Cl_i in an m-ZrO$_{2}$(010) stack between TiN(001) electrodes with 5.5 O/nm² in excess, interface 1, 2.3 Å from the electrode's surface plane, 9.2×10¹³ /cm² by r2SCAN meta-GGA (remark: one site in one model) -> Bader charge transfer from defect to electrode, in electrons gained by the electrode -0.52, length of the shortest bond formed by the Cl atom, with Ti 2.47 Å, Q$_{Bader}$(Cl) -0.66 e
gas-phase oxidative addition Ir(MeCp) + Si2H6 → Ir(MeCp)(SiH3)2 by ωB97X-D3(BJ) -> Ir Hirshfeld charge (product) 0.06 e
intermediate of the gas-phase reaction Si(CH3)2(N(CH3)2)2 + Si(NH2)4 → Si(CH3)2(NH2)(N(CH3)2) + Si(NH2)3(N(CH3)2), singlet, with both the old and the new bonds; second reactant: a molecular model of an amino group; surface modeled: silicon nitride by r2SCAN-D4//ωB97X-D3(BJ) (remark: not checked against measurements) -> relative enthalpy ΔH at 298 K (isolated reactants taken as zero) 103.2 kJ/mol
aqueous-phase deprotonation step [VOF$_{3}$(HF)(H$_{2}$O)] → [VOF$_{4}$(H$_{2}$O)]⁻ + H⁺ by LC-ωPBE-D3(BJ)/SMD//B3LYP-D4 with no outer waters and a literature proton hydration energy (remark: the same calculation in ωB97M-V/SMD missed its lab check; the method's mean absolute error on like measurements is 4.1 log units) -> pKa value at 25 °C -8.4
oxidation of the Ge–Si bond in the SiGe cluster model GeH(GeH$_{3}$)(SiH$_{3}$)-SiH$_{3}$ by H$_{2}$O$_{2}$ in aqueous solution, 1 M etchant, +3 explicit H2O, multi-step oxidation by ωB97M-V/SMD//B3LYP-D4 (remark: this method missed its lab check) -> ΔG(separated reactants → reactant complex) at 25 °C 28.9 kJ/mol, G(intermediate) − G(separated reactants) at 25 °C (bond cleaved, no new bond in its place) 98.2 kJ/mol, Gibbs energy of the second transition state relative to the separated reactants (Ge-O forms and O-O breaks, 25 °C) 129.3 kJ/mol, Gibbs free energy of the product complex relative to the separated reactants at 25 °C -389.4 kJ/mol
Mo(NH$_{3}$)F* dissociation to Mo(NH$_{3}$)* and F* on the Mo/N termination of β-Mo$_{2}$N(001) by r2SCAN+rVV10//rev-vdW-DF2 (remark: the same calculation in rev-vdW-DF2 missed its lab check) -> reaction barrier measured from the adsorbed reactant 0.61 eV
an isolated pair of neutral Na and Bi atoms, lowest electronic state found, relative to the separate atoms by scalar-relativistic PBE0 (remark: not checked against measurements; lacks spin-orbit coupling, which matters here) -> V(r = 2.6 Å) -0.856 eV
H2O adsorbed on Ge(111), with one Cl on each top Ge atom, coverage 0.80 per nm², intact by HSE06-D3//r2SCAN+rVV10 (remark: not checked against measurements) -> E$_{ads}$ (negative for stable adsorption) -0.12 eV